## YBiWO6 (P-31c)
r²SCAN results
nearest neighbours (W–O): 1.93 Å
nearest neighbours (Y–O): 2.24 Å
nearest neighbours (Bi–O): 2.39 Å

## triclinic C6H8Ag2N4O6S (P-1)
r2SCAN+rVV10 results
nearest neighbours (O–H): 0.98 Å
nearest neighbours (C–H): 1.08 Å
nearest neighbours (C–N): 1.31 Å
nearest neighbours (C–C): 1.39 Å
nearest neighbours (O–S): 1.48 Å
nearest neighbours (Ag–N): 2.21 Å

## orthorhombic platinum(II) sulfate (PtSO4) (Ibam)
r2SCAN+rVV10 results
nearest neighbours (S–O): 1.49 Å
nearest neighbours (Pt–O): 2.03 Å

## Ag4Zn (C2/m)
r²SCAN results
nearest neighbours (Ag–Zn): 2.74 Å

## orthorhombic Ba3Ag4As4 (Immm)
r2SCAN+rVV10 results
nearest neighbours (As–As): 2.52 Å
nearest neighbours (Ag–As): 2.75 Å
nearest neighbours (Ba–Ag): 3.32 Å
nearest neighbours (Ba–As): 3.35 Å

## rhombohedral La2Pd6SiB (R-3m)
r²SCAN results
nearest neighbours (Pd–B): 2.10 Å
nearest neighbours (Pd–Si): 2.51 Å
nearest neighbours (La–Pd): 3.01 Å

## monoclinic Sr2InRuO6 (C2/m)
r²SCAN results
nearest neighbours (Ru–O): 1.95 Å
nearest neighbours (In–O): 2.14 Å
nearest neighbours (Sr–O): 2.49 Å

## monoclinic NaFe(PO4)F (C2/c)
r2SCAN+U results
nearest neighbours (P–O): 1.54 Å
nearest neighbours (Fe–F): 1.94 Å
nearest neighbours (Na–F): 2.16 Å

## monoclinic LiTlSnBr4 (P21/m)
r2SCAN+rVV10 results
nearest neighbours (Li–Br): 2.43 Å
nearest neighbours (Sn–Br): 2.82 Å
nearest neighbours (Tl–Br): 3.16 Å

## triclinic Na6P4O10·4H2O (P-1)
r²SCAN results
nearest neighbours (H–O): 0.97 Å
nearest neighbours (P–O): 1.52 Å
nearest neighbours (Na–O): 2.26 Å

## YAg6Sn6 (Immm)
r²SCAN results
nearest neighbours (Ag–Sn): 2.89 Å
nearest neighbours (Sn–Sn): 2.93 Å
nearest neighbours (Y–Sn): 3.28 Å

## tetragonal Y2IrIn8 (P4/mmm)
r²SCAN results
nearest neighbours (Ir–In): 2.75 Å
nearest neighbours (In–In): 2.97 Å
nearest neighbours (Y–In): 3.22 Å

## Mg2TiAl5 (I4/mmm)
r²SCAN results
nearest neighbours (Al–Al): 2.80 Å
nearest neighbours (Mg–Mg): 2.80 Å
nearest neighbours (Ti–Al): 2.80 Å

## rhombohedral NaPbIn2I6 (R3)
r2SCAN+rVV10 results
nearest neighbours (In–I): 3.13 Å
nearest neighbours (Na–I): 3.18 Å
nearest neighbours (Pb–I): 3.20 Å

## La2IrGe2 (C2/m)
r²SCAN results
nearest neighbours (Ir–Ge): 2.52 Å
nearest neighbours (La–Ir): 2.99 Å
nearest neighbours (La–Ge): 3.08 Å

## rhombohedral Mg3Pd3Al (R-3m)
r²SCAN results
nearest neighbours (Mg–Pd): 2.67 Å
nearest neighbours (Pd–Al): 2.67 Å